Computed values

When α-ZrSi is calculated with GGA-PBE, the mean density of states in a window of roughly ±0.2 eV centred on EF is 0.253 states/eV per atom. When the (11-20) surface of ZrMoN2 (space group P-6m2) (7.5 Å film) is calculated with GGA-PBEsol, the mean density of states in a window of roughly ±0.2 eV centred on EF is 0.717 states/eV per atom. We ran PBE+D3(BJ) on an ultrathin sheet of 2H-TaS2 (2 ML) and found that its mean density of states in a window of roughly ±0.2 eV centred on EF is 0.748 states/eV per atom. When CoAg (11-20) (space group R-3m) (8.0 Å thick film) is calculated with GGA-PBEsol, the mean density of states in a window of roughly ±0.2 eV centred on EF is 1.151 states/eV per atom, the spin polarisation near the Fermi level is -69.79 % and the largest on-site spin moment is 1.809 μB. When the (11-20) surface of NaSn2As2 (space group R-3m) (4.1 Å film) is calculated with GGA-PBEsol, the mean density of states in a window of roughly ±0.2 eV centred on EF is 0.467 states/eV per atom. When ordered NiGe0.5Si0.5 (110) (space group Pmm2) (6.8 Å thick film) is calculated with DFT-LDA, the mean density of states in a window of roughly ±0.2 eV centred on EF is 0.370 states/eV per atom. When RuIr5 (100) (space group C2/m) (8.8 Å thick film) is calculated with DFT-LDA, the mean density of states in a window of roughly ±0.2 eV centred on EF is 0.845 states/eV per atom. When MoN (11-20) (space group P63/mmc) (7.0 Å thick film) is calculated with DFT-LDA, the mean density of states in a window of roughly ±0.2 eV centred on EF is 0.597 states/eV per atom. We ran GGA-PBEsol on Pb3C2Ge (11-20) (space group P3m1) (5.9 Å thick film) and found that its mean density of states in a window of roughly ±0.2 eV centred on EF is 0.227 states/eV per atom. When 1T-TiSe2 (space group P-3m1) is calculated with GGA-PBE, the mean density of states in a window of roughly ±0.2 eV centred on EF is 0.312 states/eV per atom and the average Fermi velocity is 4.189 10⁵ m/s. We ran GGA-PBE on NiFe (100) (space group C2/m) (4.1 Å thick film) and found that its mean density of states in a window of roughly ±0.2 eV centred on EF is 1.118 states/eV per atom, its spin polarisation near the Fermi level is -69.29 % and its largest on-site spin moment is 2.760 μB. We ran GGA-PBE on a thin (001)-oriented layer of PtAs2 (thickness t ≈ 11 Å) and found that its mean density of states in a window of roughly ±0.2 eV centred on EF is 0.415 states/eV per atom.